## C15H16FeO2 in P21, Mössbauer hyperfine parameters of 57Fe
r²SCAN+rVV10 results
δ(Fe) relative to α-Fe: 0.41 mm/s
Fe Mössbauer ΔE_Q: 2.00 mm/s
principal component of the electric field gradient at the iron site: 12.0 ×10²¹ V/m²
Fe quadrupolar asymmetry parameter η_Q: 0.04

## FeNb3B7 in Cmcm, Mössbauer hyperfine parameters of 57Fe
r²SCAN results
δ(Fe) relative to α-Fe: 0.26 mm/s
Fe Mössbauer ΔE_Q: -0.30 mm/s
principal component of the electric field gradient at the iron site: -1.75 ×10²¹ V/m²
Fe quadrupolar asymmetry parameter η_Q: 0.46

## FeAs4 in C2221, Mössbauer hyperfine parameters of 57Fe
r²SCAN results
δ(Fe) relative to α-Fe: 0.30 mm/s
Fe Mössbauer ΔE_Q: -0.51 mm/s
principal component of the electric field gradient at the iron site: -3.02 ×10²¹ V/m²
Fe quadrupolar asymmetry parameter η_Q: 0.22

## FeNbAs in F-43m, Mössbauer hyperfine parameters of 57Fe
r²SCAN results
δ(Fe) relative to α-Fe: 0.02 mm/s
Fe Mössbauer ΔE_Q: 0.00 mm/s

## pyrite FeS2 in Pa-3, 57Fe Mössbauer spectrum
r²SCAN results
δ(Fe) relative to α-Fe: 0.30 mm/s
Fe Mössbauer ΔE_Q: -0.59 mm/s
principal component of the electric field gradient at the iron site: -3.56 ×10²¹ V/m²
Fe quadrupolar asymmetry parameter η_Q: 0.00

## FeGeSe in P21/c, Mössbauer hyperfine parameters of 57Fe
r²SCAN results
δ(Fe) relative to α-Fe: 0.34 mm/s
Fe Mössbauer ΔE_Q: 1.63 mm/s
principal component of the electric field gradient at the iron site: 8.59 ×10²¹ V/m²
Fe quadrupolar asymmetry parameter η_Q: 0.95

## Cu4Ni15Fe in P4/mmm, Mössbauer hyperfine parameters of 57Fe
r²SCAN results
δ(Fe) relative to α-Fe: -0.05 mm/s
Fe Mössbauer ΔE_Q: -0.09 mm/s
principal component of the electric field gradient at the iron site: -0.51 ×10²¹ V/m²
Fe quadrupolar asymmetry parameter η_Q: 0.00
spin magnetic moment in the Fe atomic sphere: 3.13 μ_B

## C3H5F6FeN4O3P in P-1, Mössbauer hyperfine parameters of 57Fe
r²SCAN+rVV10 results
δ(Fe) relative to α-Fe: -0.09 mm/s
Fe Mössbauer ΔE_Q: -0.14 mm/s
principal component of the electric field gradient at the iron site: -0.74 ×10²¹ V/m²
Fe quadrupolar asymmetry parameter η_Q: 0.90

## AuPd12Fe6 in R-3, Mössbauer hyperfine parameters of 57Fe
r²SCAN results
δ(Fe) relative to α-Fe: 0.20 mm/s
Fe Mössbauer ΔE_Q: -0.28 mm/s
principal component of the electric field gradient at the iron site: -1.60 ×10²¹ V/m²
Fe quadrupolar asymmetry parameter η_Q: 0.65
spin magnetic moment in the Fe atomic sphere: 3.39 μ_B

## C2H9ClFeN3O3S in P-1, Mössbauer hyperfine parameters of 57Fe
r²SCAN+rVV10 results
δ(Fe) relative to α-Fe: -0.18 mm/s
Fe Mössbauer ΔE_Q: 0.80 mm/s
principal component of the electric field gradient at the iron site: 4.53 ×10²¹ V/m²
Fe quadrupolar asymmetry parameter η_Q: 0.63